ZnSiCl (space group P-3m1) (start: r²SCAN) was studied in GW (G0W0 from r²SCAN), where its computed bandgap energy equals 1.9 eV.
Within HSE06 with spin-orbit coupling, MoB2P4 (space group R3m) is found to have a computed bandgap energy of 1.1 eV.
Within r²SCAN+rVV10, CsLi4Pb2Cl13 (cesium lithium lead chloride) (space group P1) is found to have a computed smallest valence-to-conduction band separation at the same k-point of 1.93 eV.
4H-SiC, doped with 10^17 cm⁻³ B, grown at 1425 °C with anion share 0.8 was studied in our DFT code (r²SCAN) (remark: in holes, at the solubility limit), where its log10 of the doping limit per cubic centimeter equals 17.74.
the TiN gate/9 ML AlN barrier/GaN channel stack (strain +0%, In in channel plane 3) was studied in our DFT code (LDA) (remark: planes in order from the GaN), where its n_s equals 19.7 10¹²/cm², its ⟨Φ_B⟩ equals 2.02 eV, its minimum nitride-plane buckling Δz_min equals 0.55 Å, its 2DEG depth equals 5.48 Å and its subband splitting energy equals 0.964 eV.
Within r²SCAN+rVV10, CeRhAs (space group Pnma) is found to have a net spin moment of 0.0 Bohr magnetons per atom.
Within r²SCAN+rVV10, BaAuGe3 (barium gold germanide) (space group I4mm) is found to have a ρ of 8.19 g/cm3, a signed distance to the hull of all other phases (positive above) of -15 meV per atom, an E_coh of 4.14 eV atom⁻¹ and an electronic density of states at the Fermi level N(E_F) of 0.23 per eV per atom.
Within VASP (PBE), garnet phosphor {Y7Ca5}[Mg5Hf3](Si7Al5)O48 activated with cerium is found to have an optical emission energy of 2.338 eV and a vibrational width (T = 300 K) of 238 meV.
Within evGW0, TiSr2SiO6 (space group Fm-3m) is found to have a computed bandgap energy of 5.0 eV.
Cs4Mo3O10(OH)2 (space group Fdd2) was studied in DFT (r2SCAN), where its volume per atom equals 21 Å³ per atom.
The (001) face of BaNiSi (barium nickel silicide) (space group Pnma) (no spin) was studied in DFT (r2SCAN), where its WF equals 2.1 eV.
Within DFT (r2SCAN), HfZrO4 (hafnium zirconium oxide) (space group P-4m2) is found to have a volume per atom of 11 Å³ per atom.